First-principles data

ClFeO4Se (P4/nmm)
functional: r2SCAN+U
electrons per atom (filled shells, O 2p): 4.9
band centre from the valence band top (filled shells, O 2p): -2.50 eV

C6Mn21Si2 (R3)
functional: r²SCAN
electrons per atom (filled shells, Mn 3d): 5.7
band centre from the Fermi level (filled shells, Mn 3d): -2.67 eV
electrons per atom (filled shells, Si 3p): 3.2
band centre from the Fermi level (filled shells, Si 3p): -4.25 eV
electrons per atom (filled shells, C 2p): 3.5
band centre from the Fermi level (filled shells, C 2p): -5.27 eV

F6GeH10N4 (P2_1/c)
functional: r2SCAN+rVV10
electrons per atom (filled shells, Ge 4s): 0.5
band centre from the valence band top (filled shells, Ge 4s): -7.86 eV
electrons per atom (filled shells, Ge 4p): 0.7
band centre from the valence band top (filled shells, Ge 4p): -5.02 eV
electrons per atom (filled shells, N 2p): 3.8
band centre from the valence band top (filled shells, N 2p): -5.49 eV

CdInSnCl5 (C2/c)
functional: r2SCAN+rVV10
electrons per atom (filled shells, Cd 4d): 10
band centre from the valence band top (filled shells, Cd 4d): -7.95 eV
electrons per atom (filled shells, In 5s): 2.0
band centre from the valence band top (filled shells, In 5s): -1.95 eV
electrons per atom (filled shells, In 5p): 0.7
electrons per atom (filled shells, Sn 5s): 2.0

GaGe11Mn12Sc2 (P-6m2)
functional: r²SCAN
electrons per atom (filled shells, Sc 3d): 2.0
band centre from the Fermi level (filled shells, Sc 3d): -2.14 eV
electrons per atom (filled shells, Mn 3d): 5.9
band centre from the Fermi level (filled shells, Mn 3d): -2.02 eV
electrons per atom (filled shells, Ga 4s): 1.3
band centre from the Fermi level (filled shells, Ga 4s): -6.31 eV

C12H18MoS6 (P-1)
functional: r2SCAN+rVV10
electrons per atom (filled shells, Mo 4d): 5.1
band centre from the valence band top (filled shells, Mo 4d): -2.45 eV
electrons per atom (filled shells, C 2p): 3.2
electrons per atom (filled shells, H 1s): 0.6
band centre from the valence band top (filled shells, H 1s): -5.33 eV
electrons per atom (filled shells, S 3p): 4.1

La2S3Y2 (C2/m)
functional: r2SCAN+rVV10
electrons per atom (filled shells, La 5d): 2.2
electrons per atom (filled shells, La 4f): 0.2
band centre from the Fermi level (filled shells, La 4f): -2.47 eV
electrons per atom (filled shells, Y 4d): 2.0
band centre from the Fermi level (filled shells, Y 4d): -2.68 eV
electrons per atom (filled shells, S 3p): 4.5

CdN3O6Tl (R3)
functional: r²SCAN
electrons per atom (filled shells, Tl 6s): 2.0
band centre from the valence band top (filled shells, Tl 6s): -3.23 eV
electrons per atom (filled shells, Tl 6p): 0.5
band centre from the valence band top (filled shells, Tl 6p): -5.16 eV
electrons per atom (filled shells, Cd 4d): 10
band centre from the valence band top (filled shells, Cd 4d): -6.88 eV

Fe2Ni9Sn (P4/mmm)
functional: r²SCAN
electrons per atom (filled shells, Sn 5p): 3.1
band centre from the Fermi level (filled shells, Sn 5p): -4.74 eV

Ir2NbTe6 (C2/m)
functional: r2SCAN+rVV10
electrons per atom (filled shells, Ir 5d): 8.1
band centre from the Fermi level (filled shells, Ir 5d): -3.07 eV
electrons per atom (filled shells, Nb 4d): 4.4
band centre from the Fermi level (filled shells, Nb 4d): -2.45 eV
electrons per atom (filled shells, Te 5s): 1.8
band centre from the Fermi level (filled shells, Te 5s): -11.85 eV

As6Ru7Sc4 (Im-3m)
functional: r²SCAN
electrons per atom (filled shells, Sc 3d): 1.8
band centre from the Fermi level (filled shells, Sc 3d): -2.97 eV
electrons per atom (filled shells, Ru 4d): 7.4
band centre from the Fermi level (filled shells, Ru 4d): -2.70 eV
electrons per atom (filled shells, As 4s): 1.5
band centre from the Fermi level (filled shells, As 4s): -12.36 eV

Y3Ir7B2 (R-3m)
functional: r²SCAN
electrons per atom (filled shells, Y 4d): 2.1
band centre from the Fermi level (filled shells, Y 4d): -2.78 eV
electrons per atom (filled shells, Ir 5d): 7.9
band centre from the Fermi level (filled shells, Ir 5d): -3.13 eV
electrons per atom (filled shells, B 2p): 2.5
band centre from the Fermi level (filled shells, B 2p): -4.96 eV

PbZrO4 (I41md)
functional: r²SCAN
electrons per atom (filled shells, O 2p): 4.9
band centre from the valence band top (filled shells, O 2p): -2.00 eV

RhPdPt6 (P4/mmm)
functional: r²SCAN
electrons per atom (filled shells, Rh 4d): 8.1
band centre from the Fermi level (filled shells, Rh 4d): -2.81 eV
electrons per atom (filled shells, Pd 4d): 9.2
band centre from the Fermi level (filled shells, Pd 4d): -2.82 eV
electrons per atom (filled shells, Pt 5d): 8.9
band centre from the Fermi level (filled shells, Pt 5d): -3.45 eV

BaAgPdF6 (P1)
functional: r²SCAN
electrons per atom (filled shells, F 2p): 5.7
band centre from the valence band top (filled shells, F 2p): -3.71 eV

AsC2GaNb4 (P-6m2)
functional: r²SCAN
electrons per atom (filled shells, Nb 4d): 4.1
band centre from the Fermi level (filled shells, Nb 4d): -3.48 eV
electrons per atom (filled shells, Ga 4s): 1.1
band centre from the Fermi level (filled shells, Ga 4s): -6.47 eV
electrons per atom (filled shells, Ga 4p): 2.1
band centre from the Fermi level (filled shells, Ga 4p): -2.79 eV